Computed values

Q: What does HSE06 on r2SCAN geometries give for an O atom (bonded to 1 In and 2 Ga; 3.79 Å from the defect) at an O vacancy holding two H (charge +2; as one H on metal and a hydroxyl; the missing O was bonded to 1 In and 2 Ga; nearest metals Ga at 1.8 Å, Ga at 1.9 Å, In at 2.5 Å, Ga at 3.2 Å and Ga at 3.6 Å) in amorphous In-Ga-O with In:Ga = 1:5 (remark: such values missed their lab check; a learned potential made the glass)?
A: The ¹⁷O quadrupole coupling C_Q (eQV_zz/h) is 5.16 MHz.

Task: estimate the r2SCAN+rVV10 result for the reaction InCl(g) → InCl* (adsorption of a growth species) on clean InAs(111)B-2×2 (1.92 nm² cell) (remark: not checked against measurements).
Answer: energy change on adsorption ΔE -0.84 eV

Task: estimate the r2SCAN-D4//ωB97X-D3(BJ) result for the gas-phase ion-pair formation e⁻ + BMe2(OPh) → BMe(OPh)⁺ + CH3⁻ + e⁻ (remark: not checked against measurements).
Answer: thermochemical threshold at 0 K 10.07 eV

Q: What does ωB97M-V//ωB97X-D3(BJ) give for the gas-phase ion-pair formation e⁻ + CoCp(CO)(CNMe) → CoCp(CNMe)⁻ + CO⁺ + e⁻ (CNMe: methyl isocyanide) (remark: not checked against measurements; the double hybrid and the other functionals disagree; spin-contaminated)?
A: The thermochemical threshold at 0 K is 14.81 eV.

Task: estimate the LAK on r2SCAN geometries result for an O atom (bonded to 4 In at 2.12 to 2.52 Å) in amorphous In2O3 (defect-free, quenched sample 7) (remark: such values missed their lab check; a learned potential made the glass).
Answer: ¹⁷O quadrupole coupling C_Q (eQV_zz/h) -3.32 MHz

Task: estimate the PBEsol result for the band of the bend of NH bonded to two Si (mixed with the antisymmetric Si-N stretch of NH bonded to two Si; one mode per cell) at the reacting site after the step N-H* + Hf(OMe)4 → N-Hf(OMe)3* + MeOH on β-phase Si3N4 (0001) surface with areal densities of 6.0 NH2/nm² and 6.0 NH/nm² (1.5 nm² supercell) (remark: not checked against measurements; the product may have lower forms).
Answer: infrared band strength per cell for out-of-plane polarisation 20 km/mol

Q: What does r2SCAN+rVV10 on rescaled r2SCAN geometries give for diffusion of interstitial B in WN (space group Pm-3m) (remark: not checked against measurements; a lower path may have been missed)?
A: The migration energy for three-dimensional diffusion excluding zero-point energy is 5.58 eV and the migration energy E_m for three-dimensional diffusion including r2SCAN ZPE is 5.54 eV.

Task: estimate the TASK on r2SCAN+rVV10 geometries result for the short-circuited Mo(110)/Pca2_1-Hf0.5Zr0.5O2(001)/Mo(110) heterostructure (single-domain ordered alloy film of 8 cation planes, atomically sharp contacts to bcc molybdenum strained to match it, P with respect to cubic fluorite, 1/2 additional nitrogen per outermost cation at the upper contact, polarized toward that contact) (remark: not checked against measurements).
Answer: change in electron barrier height at the top interface relative to the stoichiometric interface 0.22 eV

Task: estimate the r2SCAN+rVV10 result for the band of the Mo-Cl stretch of Cl bonded to Mo (3 modes per cell) at the reacting site after the step O-H* + MoCl5 → O-MoCl4* + HCl on hydroxylated α-Al2O3(0001) (15.3 bridging OH/nm²) (1.4 nm² supercell) (remark: not checked against measurements; the product may have lower forms; less sure, as it couples to atoms that were held).
Answer: infrared band strength per cell for out-of-plane polarisation 29 km/mol

Q: What does r2SCAN give for interstitial H in amorphous In-Ga-Sn oxide (In:Ga:Sn = 4:1:1) (charge -1, as a hydroxyl whose O is bonded to In at 2.14 Å, In at 2.15 Å, In at 2.62 Å, with the next O 1.54 Å from H) (remark: a learned potential made the glass; this method's wavenumbers just missed their lab check)?
A: The harmonic O-H stretching frequency is 2847 cm^-1, the O–H bond length is 1.009 Å and the net Bader charge of H is 0.62 e.

Q: What does r2SCAN with semicore states give for an In atom (bonded to 5 O at 2.07 to 2.33 Å) in amorphous InGaZnO_x (In/Ga/Zn molar ratio 2/3/1) (defect-free, melt-quenched sample 4) (remark: such values missed their lab check, which had only other elements; a learned potential made the glass)?
A: The ¹¹⁵In C_Q is 234 MHz.

Task: estimate the LAK on r2SCAN geometries result for a Ga atom (bonded to 4 O; 3.95 Å from the defect) at an O vacancy holding one H (charge +1; as H on metal; the missing O was bonded to 1 Ga and 2 Zn; nearest metals Ga at 1.7 Å, Zn at 2.0 Å, Zn at 2.2 Å, Zn at 2.9 Å and Zn at 3.8 Å) in amorphous Ga-Zn-O with Ga:Zn = 1:1 (remark: such values missed their lab check; a learned potential made the glass).
Answer: ⁷¹Ga quadrupolar coupling constant C_Q 13.9 MHz